DFT results

When intermetallic Zr2ZnIn(110) (P4/mmm, #123) (6.4 Å thin film) is calculated with LDA, the work function is 3.44 eV.

When intermetallic VNi (P4/mmm, #123) is calculated with PBEsol, the lowest optical phonon at the zone centre (negative if imaginary) is 206.5 cm⁻¹.

We ran r²SCAN on neutral Ta on the Al site (Ta_Al) (next to 6 Al and 6 Ta) in zirconium tantalum aluminum carbide ZrTa3Al2C2 (P3m1, #156) (32-atom cell, chemical potentials of the pure elements) and found that its defect formation energy is 1.16 eV.

When Pd3Ni3Ag2Sn4 (P2/m) is calculated with r²SCAN+SOC, the density of states within about 0.4 eV of the Fermi level is 0.357 states/eV per atom.